Computed values

Within r2SCAN, hydrogen interstitial (H_i) in amorphous In-W oxide with In:W = 14:1 (charge -1, as a hydroxyl whose O is bonded to In at 2.24 Å, In at 2.34 Å, In at 2.49 Å, In at 2.63 Å, with the next O 2.32 Å from H) (remark: a learned potential made the glass; this method's wavenumbers just missed their lab check) is found to have an ω(O-H), harmonic stretch of 3695 1/cm, a d_O-H of 0.969 Å and a QTAIM charge of H of 0.59 e.

gaseous MoOBr (name: bromooxomolybdenum) was studied in binary-encounter-Bethe (BEB) theory on G0W0 levels//ωB97X-D3(BJ) (remark: not checked against measurements), where its electron-impact TICS at 70 eV equals 10.9 Å², its electron-impact TICS at 100 eV equals 10.5 Å², its electron-impact TICS at 200 eV equals 8.32 Å², its electron-impact TICS at 500 eV equals 4.90 Å² and its electron-impact TICS at 1000 eV equals 2.97 Å².

Within RPBE//r²SCAN+rVV10, the etch step (*Ge)(*GeH)2GeH + N2O(g) → (*GeH)2GeH-O-*Ge + N2(g) (N2O inserting O into the Ge-Ge back bond) on Ge(110) with a monolayer of H (one on each outermost Ge atom) (1.36 nm² cell) (remark: r2SCAN+rVV10 missed its lab check on barriers) is found to have an activation energy from the adsorbed state of 2.56 eV, a ΔE$_{TS}$ vs. isolated reactants of 2.60 eV, a backward barrier from the surface-bound products of 4.53 eV and a ΔE$_{overall}$ (maximum of later-state minus earlier-state energy, incl. desorption) of 2.60 eV.

Within rev-vdW-DF2//r²SCAN+rVV10, the reaction O-Al(NMe2)2* + H2O → O-Al(NMe2)(OH)* + HNMe2 (co-reactant's ligand exchange; following O-H* + Al(NMe2)3 → O-Al(NMe2)2* + HNMe2; the grafted Al is bonded to one O and one OH of the surface) on hydroxylated α-Al$_2$O$_3$(0001) (15.3 bridging OH nm⁻²) (1.37 nm² cell) (remark: r2SCAN+rVV10 missed its lab check on barriers) is found to have an energy barrier from an intermediate of 0.35 eV, a ΔE$_{TS}$ (vs. separated reactants) of -0.40 eV, a backward activation energy from the adsorbed product complex of 0.89 eV and an effective activation barrier E$_{eff}$ (maximum height of any state above any preceding state, desorption included) of 0.74 eV.

Within HSE06, polar orthorhombic (Pca21) Hf$_{0.75}$Zr$_{0.25}$O$_2$ with Ba on 6.25% of the cation sites and compensating vacancies on 3.12% of the O sites (stress-free, one quasi-random Hf23Zr7Ba2O62 cell, single domain, axis 1 the long one and 3 along the polarization as counted from fluorite) (remark: not checked against measurements) is found to have a C11 of 327 GPa, a C22 of 339 GPa, a C33 of 352 GPa, a C23 of 107 GPa, a C13 of 92 GPa and a C12 of 115 GPa.

CH$_3$ on Si-terminated CoSi$_2$(111) with a preadsorbed CO density of 3.6 × 10¹⁴ cm⁻² (1.12 nm² cell) was studied in rev-vdW-DF2 (remark: this method missed its lab check on clean surfaces), where its energy of adsorption (negative = exothermic) equals -2.48 eV and its change in adsorption energy relative to the clean surface (positive = weaker binding) equals -0.13 eV.

Within r²SCAN on r²SCAN+rVV10 geometries, a Fe atom (in CHFeO2; bonded to 2 O, and to 2 O of the surface) of the adsorbed product of the step O-Fe(C5H5)* + HCOOH → O-Fe(O2CH)* + CpH (earlier: FeCp2 binds at O-H and loses Cp as CpH) on α-cristobalite SiO$_2$(101) slab with single (Q3) silanols at a coverage of 4.9 nm⁻² (coverage 0.61 per nm²) (remark: the product may have lower forms; less sure, as electrons probably drifted into a level that the hole pulls down) is found to have a Bader charge of Fe with the core hole (hole charge included) of 1.57 e, a site-resolved Fe spin moment after core-hole creation of 2.87 Bohr magnetons and an extra electrons in the adsorbate's Bader volumes with the core hole relative to the ground state (overestimate of charge transfer) of 0.53.

The band of the skeletal bend at N bonded to two C and Hf (mixed with the skeletal bend at Hf bonded to three N and Si; the 2nd highest in wavenumber of 3 such; one mode per cell) at the reacting site after the step Si-H* + Hf(NEt2)4 → Si-Hf(NEt2)3* + HNEt2 on Si(100)-(2×1):H with one H bonded to each Si of every dimer (1.2 nm² cell) was studied in rev-vdW-DF2 (remark: the product may have lower forms), where its ω$_{harm}$ equals 468 1/cm.

An O atom (of a hydroxyl; neighbours Ga at 1.88 Å (which has 5 O), Zn at 2.01 Å (5 O); H at 0.972 Å; 0.97 Å from the defect) at interstitial H (charge -1; as a hydroxyl; nearest metals Ga at 2.4 Å, Zn at 2.5 Å, Zn at 2.7 Å, Ga at 3.2 Å and Ga at 3.2 Å) in amorphous Ga-Zn oxide (Ga:Zn = 2:1) was studied in r²SCAN ΔSCF (remark: a learned potential made the glass; metals trap two of the electrons; without the cell's charged background, about 0.2 eV higher per unit of positive charge), where its O 1s chemical shift in binding energy, referenced to the average of all O sites in the defect-free film equals 1.20 eV.

The Ga–Mg complex (Ga$_{\mathrm{Al}}$–Mg$_{\mathrm{Al}}$) in w-AlN (charge -1, atom: Ga with 4 N at 1.91 to 1.96 Å, part of the defect) was studied in r²SCAN ΔSCF (remark: such values missed their lab check, which had only other elements), where its Ga 2p core-level shift with respect to Ga_Al in the 0 charge state equals -0.59 eV, its initial-state component of the Ga 2p XPS chemical shift, referenced to gallium substituting for aluminum in the 0 charge state equals -0.58 eV and its final-state contribution to the Ga 2p core-level shift relative to Ga on the Al site in charge state 0 equals -0.01 eV.

Within ωB97M-V//ωB97X-D3(BJ), the reactant complex of the gas-phase protolysis W(CH3O)Br4 + CH3OH → W(CH3O)2Br3 + HBr (doublet) (remark: not checked against measurements; strong spin-orbit coupling is left out) is found to have a H − H(separated reactants) at 298 K of -95.4 kJ/mol.

Within r2SCAN, Ga diffusing by the vacancy mechanism in Ta$_2$C (P$\bar{3}$m1, No. 164) (on Ta's site, paired with a vacancy of Ta) is found to have a local magnetic moment on Ga in the most stable configuration of 0 Bohr magnetons, a ΔV$_{rel}$ (ground state) of -1.1 Å3, a closest Ga-Ta contact in the lowest-energy structure of 2.70 Å and a closest Ga-C contact in the lowest-energy structure of 2.98 Å.

HCHO* dissociation to CH$_2$* + O* on PF$_3$/Ru(0001) with 2.9 PF$_3$ species/nm² (1.02 nm² cell) was studied in rev-vdW-DF2 (remark: not checked against measurements), where its ΔE of reaction with adsorbates at infinite separation equals -1.05 eV.

Within HSE06 ΔSCF on r²SCAN geometries, an In atom (with a share of the trapped electrons; neighbours O at 2.15, 2.16, 2.21, 2.34 and 2.35 Å; nearest metal In at 2.86 Å; 2.86 Å from the defect) at interstitial H (charge -1; as a hydroxyl; nearest metals Zn at 2.2 Å, Zn at 2.2 Å, Zn at 2.6 Å, In at 2.7 Å and In at 2.9 Å) in amorphous In-Zn mixed oxide with a molar In-to-Zn ratio of 1:2 (remark: not checked against measurements; a learned potential made the glass; it may ionize in a larger cell; metals trap two of the electrons, and in HSE06 such forms are almost never as stable as charge +1; without the cell's charged background, about 0.2 eV higher per unit of positive charge) is found to have an In 3d chemical shift in binding energy, referenced to the average of all In sites in the defect-free film of -0.51 eV.

An O atom (in CHO2; bonded to C, and to Sn of the surface) of the adsorbed product of the step OH* + HCOOH → O2CH* + H2O on hydroxylated rutile SnO2(110), with 4.7 terminal OH and 4.7 bridging OH per nm² (coverage 0.78 per nm²) was studied in HSE06 ΔSCF on r²SCAN+rVV10 geometries (remark: not checked against measurements; the product may have lower forms), where its chemical shift ΔE$_b$ of the oxygen 1s binding energy relative to oxygen bonded to carbon in HCOOH vapour equals -1.46 eV.

amorphous LaAlO$_3$ with one added Sn atom (charge +2, Fermi level at mid-gap, mean over cells' lowest sites) was studied in HSE06 on r²SCAN geometries (remark: not checked against measurements; a learned potential made the glass), where its E$_{sol}$ vs. isolated Sn atom equals -2.36 eV.

Within rev-vdW-DF2, the reaction Ir(C2H4)2(acac)(g) + N2H4(g) → Ir(s) + 5/2 C2H4(g) + 2 HCN(g) + 2 CO(g) + 7/2 H2(g) (acac: acetylacetonate) (remark: this method missed its lab check, putting depositions too far uphill) is found to have an electronic contribution to the reaction energy of 5.40 eV, a Gibbs reaction energy at 200 °C, all gases at 1 bar each of -1.35 eV, a Gibbs reaction energy at 300 °C, all gases at 1 bar each of -2.52 eV and a Gibbs reaction energy at 400 °C, all gases at 1 bar each of -3.68 eV.

The N–Ga complex (N$_{\mathrm{O}}$–Ga$_{\mathrm{i}}$) in beta-Ga$_2$O$_3$ (C2/m, No. 12) (charge +1, spin 1/2, on the O site with 3 Ga at a mean 1.87 Å, about Cs symmetry, nucleus: Ga with 3 O at 1.85 to 1.95 Å, 1 N at 1.96 Å and 1 Ga at 2.52 Å, part of the defect and with the most spin) was studied in r²SCAN on HSE06 geometries (remark: this charge is never the stable one; the isotropic part lacks core polarization; in a test radical the isotropic part was over 25% off the all-electron value), where its A$_{iso}$(⁶⁹Ga) equals 1741 MHz and its axial hyperfine coupling constant b of ⁶⁹Ga (with A∥ = a + 2b) equals 59.5 MHz.

loss of CH$_3$ from adsorbed Si(CH$_3$)$_2$(N(C(CH$_3$)(NCH$_3$))(CH$_3$)), giving adsorbed Si(CH$_3$)(N(C(CH$_3$)(NCH$_3$))(CH$_3$)) and adsorbed CH$_3$ on Co(0001) was studied in harmonic transition-state theory on optB88-vdW//rev-vdW-DF2 (remark: the same calculation in rev-vdW-DF2 missed its lab check on barriers), where its lg(k$_{fwd}$/s⁻¹) at 200 °C equals 4.9, its lg(k$_{fwd}$/s⁻¹) at 300 °C equals 6.3, its lg(k$_{fwd}$/s⁻¹) at 400 °C equals 7.2 and its log10 of the reverse rate constant in s⁻¹ at 300 °C, per site at unit coverages equals 6.4.

a 3-layer stack of WSe2 in AbA BaB AbA stacking (sites lettered from the bottom, anions in capitals) was studied in optB86b-vdW (remark: not checked against measurements; sensitive to the choice of valence shells), where its layer-layer binding energy per vdW interface equals 25.35 meV/Å^2.

the dissociation of aqueous [TiO(H$_2$PO$_4$)$_2$(H$_2$O)$_3$] into H⁺ and [Ti(H$_2$PO$_4$)$_2$(OH)$_3$(H$_2$O)]⁻ (ligand, in any protonation state: phosphate) was studied in r²SCAN-D4/SMD//B3LYP-D4 with no outer waters and a literature proton hydration energy (remark: the same calculation in ωB97M-V/SMD missed its lab check; the method's mean absolute error on like measurements is 4.0 log units), where its −log₁₀ K$_a$ (T = 25 °C) equals -1.4.

An O atom (bonded to 2 In and 2 Ga; 3.35 Å from the defect) at an O vacancy holding one H (charge +1; as H on metal; the missing O was bonded to 4 In; nearest metals In at 2.2 Å, In at 2.2 Å, In at 2.4 Å, In at 2.6 Å and In at 3.6 Å) in amorphous In-Ga mixed oxide with a molar In-to-Ga ratio of 2:1 was studied in r2SCAN (remark: such values missed their lab check; a learned potential made the glass; the sign means little, as η is near 1), where its ¹⁷O quadrupole coupling constant (C_Q) equals 3.03 MHz and its EFG asymmetry parameter η equals 0.96.

Within LC-ωPBE-D3(BJ)/SMD//B3LYP-D4, H$_2$PO$_4$⁻-mediated Si–N bond scission in the SiCN model cluster Si(CH$_2$SiH$_3$)(OH)$_2$-NHSiH$_3$ in water (3 further explicit waters, etchant at 1 mol/L, associative path) (remark: this method missed its lab check) is found to have a ΔG$_{RC}$ relative to isolated reactants (T = 25 °C) of 14.2 kJ/mol, a G(TS1) − G(separated reactants) for Si–O formation at 25 °C of 60.9 kJ/mol, a Gibbs free energy change for forming the intermediate adduct from the separated reactants at 25 °C of 7.0 kJ/mol and a ΔG$_{PC}$ relative to isolated reactants (T = 25 °C) of -32.9 kJ/mol.

Si$_2$N$_2$O (Cmc2$_1$, No. 36) (sinoite structure, axes c < b < a, in shear on (001) along [010], other stresses relaxed) was studied in PBEsol (remark: not checked against measurements), where its engineering shear strain at peak shear stress equals 21 %.